Crystal	Symmetry	System	Functional	Remark	Result
ordered Hf0.5Zr0.5O2	Pc, No. 7	(Ga_Hf–Al_Hf) defect complex, polar orthorhombic phase, Hf and Zr in alternate (001) planes, charge -2, atom: O with 1 Al at 1.86 Å and 2 Zr at 2.01 to 2.16 Å, 1.9 Å from the defect	DFT (r2SCAN)	-	ground-state Bader charge of O -1.39 e; shift in the QTAIM atomic charge of O from its value in the defect-free crystal -0.04 e
α-cristobalite SiO2(101) surface with 4.9 single silanol groups per nm²	-	O atom (bonded to W; one of 2 alike) of intact adsorbed WO2Cl2, surface concentration Γ = 0.61 nm⁻²	r²SCAN on r²SCAN+rVV10 geometries	-	ground-state Bader charge of O -0.79 e; Bader charge of O with the core hole (hole charge included) -0.50 e; gain in QTAIM electron population of the adsorbate due to the core hole (exaggerates the charge transfer) 0.11
amorphous HfO2 bearing 6.7 fluorine atoms per square nanometer	-	O atom (bonded to H and O, and to Hf of the surface; donating an H bond to F; one of 2 alike) of intact adsorbed H2O2, surface concentration Γ = 0.84 nm⁻²	r²SCAN on r²SCAN+rVV10 geometries	one small patch, and a learned potential made the glass; the surface is metastable, as it has a lower form; a bond of the surface opens; less sure, as electrons probably drifted into a level that the hole pulls down	Bader charge of O with the core hole (hole charge included) -0.45 e; gain in QTAIM electron population of the adsorbate due to the core hole (exaggerates the charge transfer) 0.38
monoclinic ZrO2	-	(H_i–Y_Zr) defect complex, q = 0	DFT (r2SCAN)	-	Bader charge of one O atom 1.1 Å from the defect center -1.38 e; Bader charge of one O atom 2.2 Å from the defect center (lower value of the 2 types at that distance) -1.37 e; net Bader charge of one oxygen atom located 2.2 Å from the center of the defect, for the higher-valued of 2 kinds of site there -1.31 e; Bader charge of one O atom 2.3 Å from the defect center -1.37 e; Bader charge of one O atom 2.7 Å from the defect center -1.32 e; Bader charge of one Zr atom 2.8 Å from the defect center 2.65 e
bare Ru(0001)	-	O atom (bonded to C) of intact adsorbed Co(CO)3(NO), coverage 0.99 per nm²	r²SCAN on r²SCAN+rVV10 geometries	partly dissociated, with a bond stretched by over 18%; a charge-transfer final state, so the main line may lie higher	Bader charge of O with the core hole (hole charge included) -0.70 e; gain in QTAIM electron population of the adsorbate due to the core hole (exaggerates the charge transfer) 0.88
4H-SiC	P63mc, No. 186	(O_i–S_C) defect complex, 4H polytype, charge 0, on the C site with 4 Si at 1.89 Å, atom: O with 3 Si at 1.74 to 1.77 Å, part of the defect	DFT (r2SCAN)	-	ground-state Bader charge of O -1.68 e
alpha-Al2O3	R-3c	Y on Al's site next to Zr on Al's site, charge +1	DFT (r2SCAN)	-	average Bader charge of 3 O atoms 1.6 Å from the defect center -1.54 e; average Bader charge of 3 O atoms 2.8 Å from the defect center -1.60 e; average Bader charge of 2 Al atoms 2.9 Å from the defect center 2.51 e; average Bader charge of 3 O atoms 3.0 Å from the defect center -1.55 e; average Bader charge of 3 Al atoms 3.0 Å from the defect center 2.51 e; average Bader charge of 3 O atoms 4.4 Å from the defect center -1.67 e
p(2×1)-O/Mo(110) (0.5 ML, threefold hollow)	-	surface O atom (bonded to 3 Mo, and to Mo of the adsorbate; 0.1 Å above the adsorbate-free surface's top heavy atom) beside intact adsorbed MoOCl4, surface concentration Γ = 0.89 nm⁻²	r²SCAN on r²SCAN+rVV10 geometries	partly dissociated, with a bond stretched by over 18%; at best metastable, as a reacted form is lower	ground-state Bader charge of O -1.14 e; Bader charge of O with the core hole (hole charge included) -0.78 e